Computed values

According to HSE06, the (10-10) face of Mg5Y in R32, #155 (6.4-Å-thick slab) has a N(E) within ~0.2 eV of EF of 0.648 states/eV per atom. According to r²SCAN, Ba incorporated on the Lu sublattice in C-type lutetium pyrosilicate (1 in every 6 substituted) has a lattice constant a of 6.871 Å, a unit-cell edge length b of 9.030 Å, a lattice parameter c of 4.713 Å, a doped-site bond distance d_avg, averaged over the 6 nearest neighbours of 2.666 Å and a relative change in mean atomic volume of 3.915 %. At the r²SCAN level, TaNi2Al2Ge in I4/mmm, #139 shows a N(E) within ~0.4 eV of EF of 0.297 states/eV per atom. At the r2SCAN+rVV10 level, the (11-20) face of CaMg2AsSb in P3m1, #156 (13.5-Å-thick slab) shows an electron affinity of 3.03 eV. According to LDA, the (110) face of Y5Ru4Ga in P4/mmm, #123 (9.6-Å-thick slab) (remark: doubtful: it includes the strain energy of another functional's geometry) has a surface energy γ of 1.67 J/m2. According to PBEsol, ZnCdAs2O7 in P1, #1 has a hole conductivity effective mass (directional harmonic mean) of 1.949 m0. According to HSE06+D3(BJ), GaSnTe in C2/m, #12 has a V/N of 30.7 Å³/atom. According to PET-MAD-S 1.6 (machine-learned potential), Pt4ZnAl3 in I4/mmm (remark: without LO-TO splitting) has a highest optical phonon frequency at Γ of 336 cm⁻¹. At the r²SCAN level, the (110) face of SnGe2 in Cmcm, #63 (8.2 Å film with H-terminated surfaces) shows a calculated electronic band gap of 1.25 eV. At the LDA level, RuPd3SiGe3 in Pm shows a N(E) within ~0.4 eV of EF of 0.327 states/eV per atom. According to r²SCAN, the (10-11) face of ZrMn6Ge6 in P6/mmm, #191 (7.7-Å-thick slab) (remark: doubtful) has a surface energy γ of 1.44 J/m2. At the PBEsol level, C incorporated on the N sublattice (next to 1 Ti and 5 Zr) in ordered Zr0.75Ti0.25N in P-1, #2 (1 in every 16 substituted) shows a substitution energy E_sub of 1.81 eV.